Computed values

Pb₂SnS₃ (#59), +1% biaxial strain in the (001) plane, other dimensions held / LDA / strain energy 2.673 meV atom⁻¹ / half-trace of the in-plane stress tensor (compression negative) 1.663 GPa
rock-salt indium nitride (#225), -0.8% biaxial strain in the (001) plane / PBEsol / strain energy 1.683 meV atom⁻¹ / half-trace of the in-plane stress tensor (compression negative) -2.543 GPa
PbGe₃Si₁₄C₂ (#6), +2% biaxial strain in the (100) plane / r2SCAN / strain energy 10.02 meV atom⁻¹ / half-trace of the in-plane stress tensor (compression negative) 4.063 GPa
ordered BaSn₀.₇₅Ge₂.₂₅ (#8), +1.6% uniaxial strain along [001], other dimensions held / PET-OMat-S (machine-learned potential) / strain energy 1.383 meV atom⁻¹ / uniaxial stress (+ tensile, − compressive) 1.010 GPa
L12 NbRu3 (Pm-3m), +2.4% uniaxial strain along [110], other dimensions held / PET-OMat-S (machine-learned potential) / strain energy 10.61 meV atom⁻¹ / uniaxial stress (+ tensile, − compressive) 9.293 GPa
ScHfIrCo (#216), -2% biaxial strain in the (110) plane / MACE-MPA-0 (machine-learned potential) / strain energy 10.75 meV atom⁻¹ / half-trace of the in-plane stress tensor (compression negative) -5.421 GPa
ordered Cd₀.₂₅Hg₀.₇₅S (#215), +3% biaxial strain in the (110) plane, other dimensions held / Stillinger-Weber (force field) / strain energy 20.69 meV atom⁻¹ / half-trace of the in-plane stress tensor (compression negative) 4.180 GPa
ordered Ge₂.₅Si₁.₅C₃ (#8), -2% biaxial strain in the (001) plane / PBEsol (remark: doubtful: two programs disagree under PBEsol) / strain energy 10.32 meV atom⁻¹
TaNbO₅ (#6), +0.8% biaxial strain in the (001) plane / PBEsol / strain energy 2.175 meV atom⁻¹ / half-trace of the in-plane stress tensor (compression negative) 3.561 GPa
ordered SnS₀.₂₅Se₀.₇₅ (#12), -2.4% uniaxial strain along [001] / MS0 / strain energy 3.259 meV atom⁻¹ / uniaxial stress (+ tensile, − compressive) -1.644 GPa
La5AgS8 (I-4), +1.6% biaxial strain in the (100) plane, other dimensions held / r2SCAN / strain energy 5.398 meV atom⁻¹ / half-trace of the in-plane stress tensor (compression negative) 2.241 GPa
wurtzite InP (P63mc), -2.4% biaxial strain in the (10-10) plane / PET-OMat-S (machine-learned potential) / strain energy 11.08 meV atom⁻¹ / half-trace of the in-plane stress tensor (compression negative) -2.867 GPa
scandium oxide (#61), +2.4% biaxial strain in the (100) plane / PBEsol / strain energy 11.83 meV atom⁻¹ / half-trace of the in-plane stress tensor (compression negative) 6.756 GPa
calcium hydride (#225), -0.5% biaxial strain in the (001) plane / mBEEF / strain energy 0.145 meV atom⁻¹ / half-trace of the in-plane stress tensor (compression negative) -0.548 GPa
Ba₂Ir₃O₈ (#12), +2.4% biaxial strain in the (001) plane / PBEsol / strain energy 7.841 meV atom⁻¹ / half-trace of the in-plane stress tensor (compression negative) 3.653 GPa
Ti₂NbWC₃ (#8), +1.2% biaxial strain in the (001) plane / PBEsol / strain energy 4.513 meV atom⁻¹ / half-trace of the in-plane stress tensor (compression negative) 5.290 GPa
In₃Ga₂AlP₆ (#6), +4.5% shear strain between [010] and [100] / PET-OMat-S (machine-learned potential) / strain energy 7.473 meV atom⁻¹ / stress in shear 2.279 GPa
PtAg (R-3m), +0.5% biaxial strain in the (0001) plane / PET-OMat-S (machine-learned potential) / strain energy 0.682 meV atom⁻¹ / half-trace of the in-plane stress tensor (compression negative) 1.312 GPa
3R-gallium selenide, +2.4% uniaxial strain along [1-100] / rev-vdW-DF2 / strain energy 3.359 meV atom⁻¹ / uniaxial stress (+ tensile, − compressive) 1.881 GPa
Ta₇Mo (#166), +3.6% uniaxial strain along [1-100] / PET-OMat-S (machine-learned potential) / strain energy 7.354 meV atom⁻¹ / uniaxial stress (+ tensile, − compressive) 3.856 GPa
WRuIr₂O₈ (#35), +3% uniaxial strain along [100], other dimensions held / PET-MAD-S 1.6 (machine-learned potential) / strain energy 14.38 meV atom⁻¹ / uniaxial stress (+ tensile, − compressive) 13.55 GPa
FeSi-type RuSi (P213), +1.5% biaxial strain in the (111) plane, other dimensions held / MACE-MPA-0 (machine-learned potential) / strain energy 8.134 meV atom⁻¹ / half-trace of the in-plane stress tensor (compression negative) 6.109 GPa
ordered Ge₁.₅Si₁.₅N₄ (#146), +1.5% uniaxial strain along [0001] / PET-MAD-S 1.6 (machine-learned potential) / strain energy 3.100 meV atom⁻¹ / uniaxial stress (+ tensile, − compressive) 6.540 GPa
Sn₈S₄SeTe₃ (#12), +2% uniaxial strain along [001] / r2SCAN / strain energy 1.607 meV atom⁻¹ / uniaxial stress (+ tensile, − compressive) 0.903 GPa